When a neutral Pt vacancy defect (5-fold site) in Sr$_2$Pt$_3$InGe$_4$ (space group P$\bar{4}$m2, tetragonal) (30-site supercell, all Δμ = 0 relative to the elemental phases) is calculated with r2SCAN, the E$_f$ is 2.39 eV.
We ran WC on NiCu$_2$AgAl (space group Pm, monoclinic) and found that its E$_f$ is 0.09 eV per atom.
When Al2InGa3As2Sb4 (space group C2) is calculated with r²SCAN+D3(BJ)-ATM+SOC, the mean density of states in a window of roughly ±0.4 eV centred on E$_F$ is 0.355 states/eV per atom.
We ran HSE12s on a neutral V-on-Ta antisite (next to 1 Hf, 3 Ta and 12 V) in HfTa3V8 (space group P3m1) (36-atom cell) and found that its mean density of states in a window of roughly ±0.4 eV centred on E$_F$ is 1.088 states/eV per atom.
When Pd on the Au site (site 1 of 2) in Sr$_4$Au$_3$Bi (space group I4/mmm, tetragonal) (substitution level 1/15) is calculated with HSE06, the ΔE$_{sub}$ is 0.29 eV.
We ran mBEEF on a neutral Ge vacancy defect (next to 1 Si and 3 Sn) in Si$_8$Ge$_3$Sn$_5$ (space group P1, triclinic) (32-atom supercell) and found that its calculated occupied-unoccupied gap is 0.000 eV.
We ran r2SCAN on Ir$_2$NiO$_6$(100) (space group P4$_2$/mnm, tetragonal) (4.4 Å slab) and found that its avg. NN distance r$_{NN}$ is 1.888 Å, its film thickness (nucleus to nucleus) is 4.071 Å and its shortest nearest-neighbor distance is 1.864 Å.
We ran r2SCAN on Mg$_3$AgCu$_2$(110) (space group P4/mmm, tetragonal) (4.4 Å slab) and found that its γ$_{surf}$ is 0.96 J/m².
We ran r2SCAN on MgZn$_2$O$_3$(10$\bar{1}$0) (space group P$\bar{3}$m1, trigonal) (10.4 Å slab) and found that its γ$_{surf}$ is 2.61 J/m².
We ran r2SCAN on As on the Bi site in FeBi$_2$O$_6$ (space group P4$_2$/mnm, tetragonal) (substitution level 1/8) and found that its unit cell dimension a is 4.826 Å, its c-axis length is 9.779 Å, its average distance from the dopant site to its 6 nearest neighbors is 1.892 Å and its relative change in volume per atom is -2.897 %.
We ran PBEsol on a (100) film of VPd2 (about 12 Å thick, with Cu for the outermost Pd) and found that its vacuum work function is 4.56 eV.
We ran PBEsol on a neutral Al vacancy (site 2 of 2) in Co2NiCuAl4 (space group Amm2) (32-atom cell) and found that its mean density of states in a window of roughly ±0.4 eV centred on E$_F$ is 0.572 states/eV per atom.